Simulation summary

We ran r2SCAN meta-GGA on La8Ga2Ti2O19 (Pm) and found that its volume is 15.9 Å3/atom.